Computed values

* orthorhombic SbSnTi [Fddd, #70], r2SCAN-relaxed structure, a < b < c: LAK + Boltzmann transport with a constant mean free path (remark: the same calculation in r2SCAN missed its lab check; the mean Hall coefficient's sign depends on the scattering that is assumed) ordinary Hall effect (OHE) coefficient in a weak a-axis magnetic field at 295 K (negative for electrons) 4.82 ×10⁻¹⁰ m³/C, ordinary Hall effect (OHE) coefficient in a weak b-axis magnetic field at 295 K (negative for electrons) -1.23 ×10⁻¹⁰ m³/C, weak-field ordinary Hall constant at 295 K for a c-axis field (positive if hole-like) 2.86 ×10⁻¹⁰ m³/C, directional mean of the ordinary Hall coefficient for ωcτ ≪ 1 at 295 K (RH < 0 for electrons) 2.15 ×10⁻¹⁰ m³/C
* Pd5HgAs [P4/mmm], r2SCAN structure: HSE06 + Boltzmann transport with a constant mean free path (remark: the same calculation in r2SCAN missed its lab check; a component's sign depends on the scattering that is assumed) ordinary Hall effect (OHE) coefficient in a weak a-axis magnetic field at 295 K (negative for electrons) 3.02 ×10⁻¹⁰ m³/C, weak-field ordinary Hall constant at 295 K for a c-axis field (positive if hole-like) 1.36 ×10⁻¹⁰ m³/C, directional mean of the ordinary Hall coefficient for ωcτ ≪ 1 at 295 K (RH < 0 for electrons) 2.47 ×10⁻¹⁰ m³/C
* tetragonal In8IrLa2 [P4/mmm, #123], DFT-r2SCAN optimised crystal structure: LAK + Boltzmann transport with a constant relaxation time (remark: the same calculation in r2SCAN missed its lab check on Hall coefficients for a constant mean free path; so anisotropic that a polycrystal's value can lie far from the mean) ordinary Hall effect (OHE) coefficient in a weak a-axis magnetic field at 295 K (negative for electrons) -3.31 ×10⁻¹⁰ m³/C, weak-field ordinary Hall constant at 295 K for a c-axis field (positive if hole-like) -4.87 ×10⁻¹⁰ m³/C, directional mean of the ordinary Hall coefficient for ωcτ ≪ 1 at 295 K (RH < 0 for electrons) -3.83 ×10⁻¹⁰ m³/C
* ScAu2In [Fm-3m], r2SCAN structure: LAK + Boltzmann transport with a constant relaxation time (remark: the same calculation in r2SCAN missed its lab check on Hall coefficients for a constant mean free path; the mean Hall coefficient's sign depends on the scattering that is assumed) low-field ordinary Hall constant at 295 K (positive if hole-like) -0.286 ×10⁻¹⁰ m³/C
* cubic BaPdSi [P2_13, #198], DFT-r2SCAN optimised crystal structure: r²SCAN + Boltzmann transport with a constant relaxation time (remark: this method missed its lab check on Hall coefficients for a constant mean free path) low-field ordinary Hall constant at 295 K (positive if hole-like) 12.8 ×10⁻¹⁰ m³/C
* fcc Cu, DFT-r2SCAN optimised crystal structure: LAK + Boltzmann transport with a constant mean free path (remark: the same calculation in r2SCAN missed its lab check) low-field ordinary Hall constant at 295 K (positive if hole-like) -0.350 ×10⁻¹⁰ m³/C
* HgIn [R-3m], r2SCAN structure: PBEsol + Boltzmann transport with a constant relaxation time (remark: the same calculation in r2SCAN missed its lab check on Hall coefficients for a constant mean free path) ordinary Hall effect (OHE) coefficient in a weak a-axis magnetic field at 295 K (negative for electrons) -0.514 ×10⁻¹⁰ m³/C, weak-field ordinary Hall constant at 295 K for a c-axis field (positive if hole-like) -0.385 ×10⁻¹⁰ m³/C, directional mean of the ordinary Hall coefficient for ωcτ ≪ 1 at 295 K (RH < 0 for electrons) -0.471 ×10⁻¹⁰ m³/C
* MoNiP [P-62m], r2SCAN structure: r²SCAN with spin–orbit coupling + Boltzmann transport with a constant mean free path (remark: the same calculation in r2SCAN missed its lab check) ordinary Hall effect (OHE) coefficient in a weak a-axis magnetic field at 295 K (negative for electrons) -5.91 ×10⁻¹⁰ m³/C, weak-field ordinary Hall constant at 295 K for a c-axis field (positive if hole-like) -6.08 ×10⁻¹⁰ m³/C, directional mean of the ordinary Hall coefficient for ωcτ ≪ 1 at 295 K (RH < 0 for electrons) -5.96 ×10⁻¹⁰ m³/C